{"compound": "F loss from WOF4* to give WOF3* and F* on the Si-terminated (112) facet of tetragonal-phase WSi2 already carrying 7.2 H adatoms per nm²", "system": "surface cell area 1.24 nm²", "method": "rev-vdW-DF2", "remark": "the barrier may be too high, as the path starts above the reactants' lowest state; the layer rearranges into a higher form than its reference, and a lower one may exist", "W–F distance in the transition state, breaking bond [Å]": 2.03, "TS imaginary mode frequency with a frozen slab (absolute value) [cm⁻¹]": 53, "Q_ads^TS (Bader, net) [e]": -0.42, "ZPE difference between transition state and initial state [eV]": -0.02}